We ran r²SCAN on rock-salt CdS [Fm-3m] (+1.5% uniaxial strain along [001]) and found that its E_strain is 1.410 meV/atom and its longitudinal stress in uniaxial tension (+) or compression (−) is 1.453 GPa.
When Pt3Al [Pm-3m] (-2.4% biaxial strain in the (001) plane) is calculated with HSE (remark: doubtful), the E_strain is 20.14 meV/atom.